DFT results

Q: What does LDA give for Rh on 2-plane ZnSe on GaP(110)?
A: The electron Schottky barrier is 1.76 eV, the log10 of the midgap density of states is 13.30 per eV and cm², the interfacial work of separation is 1.09 J/m² and the interface slope parameter S is 0.17.

Q: What does PBEsol interface lineup with HSE06 bulk band edges including spin-orbit coupling give for the Y3Si5/Si junction with La-first stacking and a doping level of 2.5 × 10²⁰/cm³?
A: The electron Schottky barrier is 0.521 eV.

Q: What does PBE give for Ir on P on Si(110)?
A: The electron Schottky barrier is 1.16 eV, the log10 of the midgap density of states is 14.47 per eV and cm² and the interfacial work of separation is 2.64 J/m².

Task: estimate the PBE result for CoSi2-contacted silicon with a type-B interface and a doping level of 1×10²⁰/cm³.
Answer: electron Schottky barrier 0.385 eV, interfacial work of separation 2.79 J/m², depth of the Fermi level in the slab's own bands 0.00 eV and log₁₀ of the contact resistivity for p-type doping -8.44 Ω cm²

Q: What does r2SCAN give for La on 3-plane MgS on Si(110)?
A: The electron Schottky barrier is 0.645 eV.

Q: What does PBEsol interface lineup with HSE06 bulk band edges including spin-orbit coupling give for NiSi2 on Si, type A, 1/3 Al in plane 1, doped to 3 × 10²⁰ cm⁻³?
A: The electron Schottky barrier is 0.815 eV.

Task: estimate the r2SCAN result for Al on 1-plane AlP on Si(110).
Answer: electron Schottky barrier 1.03 eV

Task: estimate the PBE result for the Ag–BeTe–GaP(110) heterostructure with 3 atomic planes of BeTe.
Answer: electron Schottky barrier 1.66 eV, log10 of the midgap density of states 13.02 per eV and cm², interfacial work of separation 0.741 J/m² and interface slope parameter S 0.33

Q: What does r2SCAN give for Rh on 3-plane AlP on GaP(110)?
A: The electron Schottky barrier is 1.62 eV.

Task: estimate the LDA result for the Ca/1-layer BeTe/Si(110) heterostructure.
Answer: electron Schottky barrier 0.683 eV, interfacial work of separation 1.74 J/m² and interface slope parameter S 0.14

Task: estimate the LDA result for the Ca-first Sc3Si5/Si interface with 2/3 Ga in plane 2 and a doping concentration of 3 × 10²⁰ cm⁻³.
Answer: electron Schottky barrier 0.453 eV, interfacial work of separation 2.39 J/m², depth of the Fermi level in the slab's own bands 0.00 eV and log₁₀ of the contact resistivity for p-type doping -9.14 Ω cm²

Q: What does r2SCAN give for the Pt–GaAs(110) interface?
A: The electron Schottky barrier is 0.766 eV.
In experiments on Pt on GaAs, the Schottky barrier for electrons is 0.94 eV (300 K, n-type).

Task: estimate the PBE result for the Pt–GaP(110) interface.
Answer: electron Schottky barrier 1.50 eV, interfacial work of separation 4.55 J/m² and interface slope parameter S 0.042
In experiments on Pt on GaP, the Schottky barrier for electrons is 1.45 eV (300 K, n-type, highest reported value).

Q: What does PBE give for Ag on 3-plane BeTe on GaAs(110)?
A: The electron Schottky barrier is 1.09 eV, the log10 of the midgap density of states is 13.41 per eV and cm² and the interfacial work of separation is 0.760 J/m².

Q: What does PBE give for the Rh/1-layer BeSe/Si(110) heterostructure?
A: The electron Schottky barrier is 1.12 eV, the interfacial work of separation is 1.50 J/m² and the interface slope parameter S is 0.25.

Task: estimate the LDA result for BaRuO3 on BO2-ended BaZrO3 at −2% strain, with Ca in its skin.
Answer: electron Schottky barrier 1.74 eV